Formula, Space group, System, Functional, Remark, Result
monoclinic Ga3 Pd7, "C2/m, #12", "r2SCAN structure, axes b < c < a", LAK, -, "ρλ product (constant mean free path, from the direction-averaged conductivity) 18.4 ×10⁻¹⁶ Ω m²"
the gas-phase ion-pair formation e⁻ + CCl2Br → CClBr⁺ + Cl⁻ + e⁻, -, -, B2GP-PLYP-D3(BJ)//ωB97X-D3(BJ), not checked against measurements, thermodynamic threshold (T = 0 K) 8.25 eV
amorphous Ga-Zn oxide (Ga:Zn = 1:2), -, "O atom (bonded to 2 Ga and 2 Zn at 1.85 to 2.08 Å), defect-free, quenched sample 1", r²SCAN, such values missed their lab check; a learned potential made the glass, C_Q(¹⁷O) -3.94 MHz; EFG asymmetry parameter η 0.60
"trisilylamine adsorbed on bare Ge(100), with buckled dimers (p(2×2))", -, "coverage 0.78 per nm², reacted: split into Si3NH8 (on Ge) and H (on Ge), 1 Si-H bond opened", r²SCAN+rVV10, this method missed its lab check; other products may be lower, reactive adsorption energy from the gas (negative if exothermic) -2.01 eV
a-InGaZnO4 (cooling rate 3 K/ps), -, "O atom (bonded to 1 In, 1 Ga and 1 Zn; 2.55 Å from the defect) at an O vacancy (charge +2; the missing O was bonded to 2 In, 1 Ga and 1 Zn; nearest metals Zn at 2.0 Å, In at 2.4 Å, Ga at 2.6 Å, In at 2.8 Å and Zn at 3.2 Å)", r²SCAN, "not checked against measurements; a learned potential made the glass; without the cell's charged background, about 0.2 eV higher per unit of positive charge; with the core hole its sign may differ", initial-state O 1s core-level shift (CLS) from the mean O binding energy in the defect-free film 0.44 eV; initial-state oxygen 1s core-electron binding energy minus that of the same atom without the defect 0.40 eV
"Si0.5Ge0.5(100)-(2×1), with one Cl on each dimer atom", -, "etch step (*Ge)2SiCl2 + HCl(g) → (*Ge)SiCl3 + *GeH (HCl breaking the Si-Ge back bond; once the site has reacted with 1 HCl), at the Si that starts bonded to Cl at 2.05, Cl at 2.07, Ge at 2.40 and Ge at 2.41 Å, whose 2.41 Å bond breaks, 1.22 nm² cell", rev-vdW-DF2//r²SCAN+rVV10, r2SCAN+rVV10 missed its lab check on barriers; includes the strain of a crowded layer; one random arrangement of the alloy, activation energy from the adsorbed state 1.38 eV; transition state energy E_TS referenced to the free reactants 1.21 eV; effective barrier (largest energy rise from an earlier to a later state along the pathway) 1.38 eV
one Kr atom on free-standing monolayer h-BN with a triangular nine-atom hole (six B and three N) whose 9 rim atoms each carry one H, -, at the transition state for passing through, r²SCAN+rVV10, within the noise, highest harmonic normal-mode frequency of the guest with all host atoms fixed 93 cm-1; 2nd highest harmonic wavenumber of the guest with the sheet frozen 78 cm-1; real wavenumber along the path with the sheet held still 3 cm-1
wurtzite ZnO, P63mc, "N on O's site next to S on O's site, charge -1, atom: N with 4 Zn at 1.90 to 1.91 Å, part of the defect", r²SCAN ΔSCF, such values missed their lab check, N 1s core-level shift with respect to N_O in the -1 charge state 0.00 eV; N 1s initial-state CLS vs. N_O (q = -1) 0.00 eV; core-hole screening contribution to the N 1s binding-energy shift with respect to substitutional N_O with charge -1 0.00 eV
exit-channel complex of the gas-phase SiH2I2 + Al(C2H5)3 → SiHI2CH2CH3 + AlH(C2H5)2 ligand exchange, -, singlet, ωB97X-D3(BJ), -, aluminum–hydrogen distance for the bond that the reaction forms 1.61 Å; Mayer bond order of the Al–H bond formed in the reaction 0.91
a-Si3N4 surface bearing 4.3 NH2 groups and 4.3 NH groups per nm², -, "bis(ethylcyclopentadienyl)ruthenium adsorbed on a full inhibitor layer of 2,2,6,6-tetramethyl-3,5-heptanedione (enol) (bound by Hthd + NH2* → C11H19O2* + NH3; 1.7 per nm²), 1.16 nm² cell, gas at 10 Pa", transition-state theory on r²SCAN+rVV10, not checked against measurements; one patch of a glass that a learned potential made; the slab has a lower form; with estimated vibrations, "log10(equilibrium coverage) of the molecularly adsorbed species at 250 °C, as a fraction of sites and with reactions neglected -7.7"
Ru(0001) with a (2×2) overlayer of 0.25 ML O in hcp hollow sites, -, "tetrakis(dimethylamido)hafnium adsorbed, 1.01 nm² cell, gas at 10 Pa", transition-state theory on rev-vdW-DF2//r²SCAN+rVV10, not checked against measurements; crowded by its periodic images, "log10(equilibrium coverage) of the molecularly adsorbed species at 250 °C, as a fraction of sites and with reactions neglected 0.0"
"acetone adsorbed on TiN(111), with a full layer of O in the places of the next N", -, "coverage 1.08 per nm², intact", vdW-DF2, an idealized termination; a bond of the surface opens, shortest adsorbate–surface O–Ti distance 2.00 Å